Computed values

interstitially incorporated H close to where an amorphous Al2O3 film meets a single layer of WSe2, 4.8 Å from interface 1 in a-Al2O3, bonded to 1 O for q = +1 and to 2 Al for q = -1 by HISS (remark: one site in one model; includes a wider rearrangement of the stack; its depth differs with its charge; the same calculation in HSE06 missed its lab check) -> CTL (+1/-1) referenced to the VBM of single-layer WSe2 1.70 eV